DFT results

Calculations on BaMg2P2 (P-3m1) (+1.5% biaxial strain in the (0001) plane) with WC yield a calculated band gap of 1.04 eV.
Calculations on orthorhombic Zr2SrBaO6 (Amm2, No. 38) (+3.38% shear strain between [100] and [010]) with HSE06@PBE yield a calculated band gap of 5.02 eV.
With WC, we obtain for tetragonal MgCaF4 (P4/mmm, No. 123) a calculated band gap of 6.09 eV.
With PET-OMat-S (machine-learned potential), we obtain for L10 PdPt (P4/mmm) a formation energy of -0.05 eV per atom.